| crystal | symmetry | case | functional | remark | result |
|---|---|---|---|---|---|
| La2PbI2 | R-3m | +0.5% biaxial strain in the (001) plane | rev-vdW-DF2 | doubtful: the gap is so narrow that the bands may be inverted | mean electron mass 0.34 electron masses |
| Mo2NbSe2Te4 | P3m1 | - | r2SCAN+rVV10 | - | energy of formation -0.52 eV per atom |
| Cu6TaTe8V | P-4m2 | +1% isotropic strain within the (110) plane | MACE-MPA-0 (machine-learned potential) | - | volume 27.4 Å³ per atom |
| FeGe2MnY | I-4m2 | +0.75% isotropic strain within the (001) plane | DFT (PBEsol) | - | strain normal to the (001) plane -0.783 % |
| dolomite-type Mg0.5Cd0.5CO3 | R-3 | - | DFT (PBEsol) | - | shear modulus (Hill average) 49.50 GPa; Young's modulus (Hill average) 129.1 GPa; elastic constant C11 225.6 GPa; elastic constant C12 88.89 GPa; elastic constant C13 71.79 GPa |
| In3V4W | P4/mmm | - | DFT (PBEsol) | - | energy of formation 0.17 eV per atom |
| NiPt3Si8 | Pm-3m | +2.4% isotropic strain within the (110) plane | DFT (r2SCAN) | - | theoretical band gap 0.00 eV |
| C18H10Cl2O2S2 | P-1 | -2.4% [100] uniaxial strain | TASK | doubtful | mean electron mass 7.41 electron masses |